We ran RPBE on rev-vdW-DF2 geometries on lone molybdenum atom on a free-standing one-layer 1H-TaS<sub>2</sub> membrane with one missing S atom in the top face (remark: not checked against measurements; a trap on the path costs more to leave; from below, a trap on the path costs more to leave) and found that its out-of-plane diffusion barrier across the sheet from the top side, from the landing site is 2.24 eV and its bottom-to-top penetration barrier (E<sub>b</sub>) from the as-landed adsorbed state is 1.95 eV.
We ran r²SCAN+rVV10 on one Ru atom on free-standing single-layer 1T-PtSe<sub>2</sub> with one Pt atom removed (remark: not checked against measurements; a trap on the path costs more to leave; from below, a trap on the path costs more to leave; assumes that the spin changes freely) and found that its out-of-plane diffusion barrier across the sheet from the top side, from the landing site is 0.92 eV and its bottom-to-top penetration barrier (E<sub>b</sub>) from the as-landed adsorbed state is 3.78 eV.